Formula & Symmetry & Case & Functional & Remark & Result \\
\hline
tetragonal Fe2Co3 & I4/mmm & neutral Fe-site vacancy, 25-atom cell, Fe-rich & PBEsol & - & formation enthalpy 1.99 eV \\
monoclinic KNaRu2O6 & C2/c & Ba incorporated on the K sublattice, 1 in 4 & r2SCAN & not the ground state & highest spin magnetic moment among all atomic sites 0.492 μB \\
Fe5GaAl4 & P4/mmm & - & HISS & - & D(E) averaged from about 0.2 eV below to about 0.2 eV above EF 0.273 states/eV per atom; degree of spin polarisation around EF -32.32 %; highest spin magnetic moment among all atomic sites 2.508 μB \\
Hf2SnS4Se2 & P3m1 & As substituting for S (site 4 of 4), 1 in 16 & rVV10 & doubtful: the moment doesn't fit the electron count, so bands are partly filled on this k-mesh & computed E_LUMO − E_HOMO 0.000 eV \\
tetragonal AgCu2Cl4 & P-42m & neutral Ag-site vacancy, 28-atom cell, from the pure elements & PBEsol & doubtful & formation enthalpy 0.57 eV \\
(001) orthorhombic Ti3Cr2N5 surface & Immm & 14.6 Å film & PBEsol & - & specific surface energy 2.74 J/m2 \\
tetragonal TiAl2 & I4_1/amd & Mg incorporated on the Ti sublattice, 12.5% Mg & r2SCAN & - & lattice parameter along the a axis 3.965 Å; unit-cell parameter c 24.28 Å; average distance from the dopant site to its 12 nearest neighbors 2.853 Å; relative change in mean atomic volume 1.258 % \\
(001) monoclinic Au2Pd3Sn2 surface & C2/m & 19.6 Å film & PET-OMAD-S (machine-learned potential) & - & specific surface energy 0.98 J/m2 \\